r2SCAN+rVV10 with HSE06 band edges predicts that O on Se's site in rock-salt PbSe (Fm-3m) (in the growth that favours it most) has a formation energy (EF = Eg/2) of 0.91 eV.